First-principles data

MACE-MPA-0 (machine-learned potential) run on Ge4NiPtRu2 in Pm (remark: without LO-TO splitting) finished: highest zone-center phonon = 255 cm-1
PET-OMAD-S (machine-learned potential) run on Co2Mn in P-3m1, at 7.5 GPa (remark: without LO-TO splitting) finished: highest zone-center phonon = 338 cm-1
MACE-MPA-0 (machine-learned potential) run on N2S2SiV2 in P-6m2, biaxial ε_∥ = -0.8%, (0001) plane (remark: without LO-TO splitting) finished: highest zone-center phonon = 701 cm-1
PBEsol run on Zr2PtCu in P4/mmm (remark: without LO-TO splitting) finished: highest zone-center phonon = 225 cm-1